- gaseous CFI2, name: fluorodiiodomethyl radical: binary-encounter-Bethe (BEB) theory on G0W0 levels//ωB97X-D3(BJ) (remark: not checked against measurements) ⟨σ_ion v⟩ for Maxwellian electrons at kT_e = 2 eV 6.2e-16 m³/s, ⟨σ_ion v⟩ for Maxwellian electrons at kT_e = 3 eV 4.4e-15 m³/s, ⟨σ_ion v⟩ for Maxwellian electrons at kT_e = 5 eV 2.5e-14 m³/s, ⟨σ_ion v⟩ for Maxwellian electrons at kT_e = 10 eV 1.1e-13 m³/s
- gaseous Si(NMe2)3(OH), name: tris(dimethylamino)(hydroxy)silane: binary-encounter-Bethe (BEB) theory on G0W0 levels//ωB97X-D3(BJ) (remark: not checked against measurements) ⟨σ_ion v⟩ for Maxwellian electrons at kT_e = 2 eV 9.8e-16 m³/s, ⟨σ_ion v⟩ for Maxwellian electrons at kT_e = 3 eV 6.8e-15 m³/s, ⟨σ_ion v⟩ for Maxwellian electrons at kT_e = 5 eV 4.2e-14 m³/s, ⟨σ_ion v⟩ for Maxwellian electrons at kT_e = 10 eV 2.1e-13 m³/s
- gaseous TiEt4, name: tetraethyltitanium: binary-encounter-Bethe (BEB) theory on Hartree-Fock orbitals with an ωB97M-V threshold (remark: not checked against measurements) ⟨σ_ion v⟩ for Maxwellian electrons at kT_e = 2 eV 9.1e-16 m³/s, ⟨σ_ion v⟩ for Maxwellian electrons at kT_e = 3 eV 6.3e-15 m³/s, ⟨σ_ion v⟩ for Maxwellian electrons at kT_e = 5 eV 3.8e-14 m³/s, ⟨σ_ion v⟩ for Maxwellian electrons at kT_e = 10 eV 1.9e-13 m³/s
- gaseous BH(NHMe)2, name: bis(methylamino)borane: binary-encounter-Bethe (BEB) theory on G0W0 levels//ωB97X-D3(BJ) (remark: not checked against measurements) ⟨σ_ion v⟩ for Maxwellian electrons at kT_e = 2 eV 3.7e-16 m³/s, ⟨σ_ion v⟩ for Maxwellian electrons at kT_e = 3 eV 2.8e-15 m³/s, ⟨σ_ion v⟩ for Maxwellian electrons at kT_e = 5 eV 1.8e-14 m³/s, ⟨σ_ion v⟩ for Maxwellian electrons at kT_e = 10 eV 9.2e-14 m³/s
- gaseous Pd(PF3), name: (trifluorophosphine)palladium: binary-encounter-Bethe (BEB) theory on G0W0 levels//ωB97X-D3(BJ) (remark: not checked against measurements) ⟨σ_ion v⟩ for Maxwellian electrons at kT_e = 2 eV 5.3e-16 m³/s, ⟨σ_ion v⟩ for Maxwellian electrons at kT_e = 3 eV 3.5e-15 m³/s, ⟨σ_ion v⟩ for Maxwellian electrons at kT_e = 5 eV 1.9e-14 m³/s, ⟨σ_ion v⟩ for Maxwellian electrons at kT_e = 10 eV 8.9e-14 m³/s
- gaseous MgH(vinyl), name: hydrido(vinyl)magnesium: binary-encounter-Bethe (BEB) theory on G0W0 levels//ωB97X-D3(BJ) (remark: not checked against measurements) ⟨σ_ion v⟩ for Maxwellian electrons at kT_e = 2 eV 4.3e-16 m³/s, ⟨σ_ion v⟩ for Maxwellian electrons at kT_e = 3 eV 3.1e-15 m³/s, ⟨σ_ion v⟩ for Maxwellian electrons at kT_e = 5 eV 1.8e-14 m³/s, ⟨σ_ion v⟩ for Maxwellian electrons at kT_e = 10 eV 7.8e-14 m³/s
- gaseous AlMe(tBu), name: (tert-butyl)(methyl)aluminium: binary-encounter-Bethe (BEB) theory on G0W0 levels//ωB97X-D3(BJ) (remark: not checked against measurements) ⟨σ_ion v⟩ for Maxwellian electrons at kT_e = 2 eV 1e-15 m³/s, ⟨σ_ion v⟩ for Maxwellian electrons at kT_e = 3 eV 6e-15 m³/s, ⟨σ_ion v⟩ for Maxwellian electrons at kT_e = 5 eV 3.2e-14 m³/s, ⟨σ_ion v⟩ for Maxwellian electrons at kT_e = 10 eV 1.5e-13 m³/s
- gaseous SiBr3, name: tribromosilyl radical: binary-encounter-Bethe (BEB) theory on G0W0 levels//ωB97X-D3(BJ) (remark: not checked against measurements) ⟨σ_ion v⟩ for Maxwellian electrons at kT_e = 2 eV 5.3e-16 m³/s, ⟨σ_ion v⟩ for Maxwellian electrons at kT_e = 3 eV 4.3e-15 m³/s, ⟨σ_ion v⟩ for Maxwellian electrons at kT_e = 5 eV 2.7e-14 m³/s, ⟨σ_ion v⟩ for Maxwellian electrons at kT_e = 10 eV 1.3e-13 m³/s
- gaseous CHFI, name: fluoroiodomethyl radical: binary-encounter-Bethe (BEB) theory on G0W0 levels//ωB97X-D3(BJ) (remark: not checked against measurements) ⟨σ_ion v⟩ for Maxwellian electrons at kT_e = 2 eV 3.3e-16 m³/s, ⟨σ_ion v⟩ for Maxwellian electrons at kT_e = 3 eV 2.4e-15 m³/s, ⟨σ_ion v⟩ for Maxwellian electrons at kT_e = 5 eV 1.4e-14 m³/s, ⟨σ_ion v⟩ for Maxwellian electrons at kT_e = 10 eV 6.5e-14 m³/s
- gaseous PdH(hfac), name: (hexafluoroacetylacetonato)hydridopalladium: binary-encounter-Bethe (BEB) theory on G0W0 levels//ωB97X-D3(BJ) (remark: not checked against measurements) ⟨σ_ion v⟩ for Maxwellian electrons at kT_e = 2 eV 3.2e-16 m³/s, ⟨σ_ion v⟩ for Maxwellian electrons at kT_e = 3 eV 2.9e-15 m³/s, ⟨σ_ion v⟩ for Maxwellian electrons at kT_e = 5 eV 2.1e-14 m³/s, ⟨σ_ion v⟩ for Maxwellian electrons at kT_e = 10 eV 1.3e-13 m³/s
- gaseous Al(NH2)3, name: triamidoaluminium: binary-encounter-Bethe (BEB) theory on G0W0 levels//ωB97X-D3(BJ) (remark: not checked against measurements) ⟨σ_ion v⟩ for Maxwellian electrons at kT_e = 2 eV 4e-16 m³/s, ⟨σ_ion v⟩ for Maxwellian electrons at kT_e = 3 eV 2.9e-15 m³/s, ⟨σ_ion v⟩ for Maxwellian electrons at kT_e = 5 eV 1.7e-14 m³/s, ⟨σ_ion v⟩ for Maxwellian electrons at kT_e = 10 eV 8.4e-14 m³/s
- gaseous WI, name: tungsten monoiodide: binary-encounter-Bethe (BEB) theory on G0W0 levels//ωB97X-D3(BJ) (remark: not checked against measurements) ⟨σ_ion v⟩ for Maxwellian electrons at kT_e = 2 eV 1.3e-15 m³/s, ⟨σ_ion v⟩ for Maxwellian electrons at kT_e = 3 eV 7.7e-15 m³/s, ⟨σ_ion v⟩ for Maxwellian electrons at kT_e = 5 eV 3.6e-14 m³/s, ⟨σ_ion v⟩ for Maxwellian electrons at kT_e = 10 eV 1.3e-13 m³/s
- gaseous Cu(acac)(C2Me2), name: (acetylacetonato)(2-butyne)copper: binary-encounter-Bethe (BEB) theory on G0W0 levels//ωB97X-D3(BJ) (remark: not checked against measurements) ⟨σ_ion v⟩ for Maxwellian electrons at kT_e = 2 eV 9.1e-16 m³/s, ⟨σ_ion v⟩ for Maxwellian electrons at kT_e = 3 eV 6.2e-15 m³/s, ⟨σ_ion v⟩ for Maxwellian electrons at kT_e = 5 eV 3.7e-14 m³/s, ⟨σ_ion v⟩ for Maxwellian electrons at kT_e = 10 eV 1.9e-13 m³/s
- gaseous SiF2(NEtMe), name: (ethylmethylamido)difluorosilicon: binary-encounter-Bethe (BEB) theory on G0W0 levels//ωB97X-D3(BJ) (remark: not checked against measurements) ⟨σ_ion v⟩ for Maxwellian electrons at kT_e = 2 eV 3.2e-16 m³/s, ⟨σ_ion v⟩ for Maxwellian electrons at kT_e = 3 eV 2.5e-15 m³/s, ⟨σ_ion v⟩ for Maxwellian electrons at kT_e = 5 eV 1.7e-14 m³/s, ⟨σ_ion v⟩ for Maxwellian electrons at kT_e = 10 eV 9.5e-14 m³/s
- gaseous GeHF3, name: trifluorogermane: binary-encounter-Bethe (BEB) theory on G0W0 levels//ωB97X-D3(BJ) (remark: not checked against measurements) ⟨σ_ion v⟩ for Maxwellian electrons at kT_e = 2 eV 1.5e-17 m³/s, ⟨σ_ion v⟩ for Maxwellian electrons at kT_e = 3 eV 2.8e-16 m³/s, ⟨σ_ion v⟩ for Maxwellian electrons at kT_e = 5 eV 3.4e-15 m³/s, ⟨σ_ion v⟩ for Maxwellian electrons at kT_e = 10 eV 2.7e-14 m³/s
- gaseous SeCl4, name: selenium tetrachloride: binary-encounter-Bethe (BEB) theory on G0W0 levels//ωB97X-D3(BJ) (remark: not checked against measurements) ⟨σ_ion v⟩ for Maxwellian electrons at kT_e = 2 eV 3.9e-16 m³/s, ⟨σ_ion v⟩ for Maxwellian electrons at kT_e = 3 eV 3.6e-15 m³/s, ⟨σ_ion v⟩ for Maxwellian electrons at kT_e = 5 eV 2.5e-14 m³/s, ⟨σ_ion v⟩ for Maxwellian electrons at kT_e = 10 eV 1.3e-13 m³/s